Simulation summary

- reaction Ru(C2H5)Cp(CO)2* + O* → Ru(cyclo[CCHCHCHCH])(C2H5)(CO)2* + OH* on Ru(0001) precovered with 7.5 O per nm², surface cell area 1.59 nm²: rev-vdW-DF2 (remark: this method missed its lab check on clean surfaces' barriers; an adsorbed state may be short-lived; a lower minimum lies just before the saddle) ETS − EIS, with the reactants adsorbed separately as the initial state 0.45 eV
- the reaction CHCHCHCH* + O* → CHCHCHC* + OH* on Mo(110): rev-vdW-DF2 (remark: this method missed its lab check) ETS − EIS, with the reactants adsorbed separately as the initial state 1.25 eV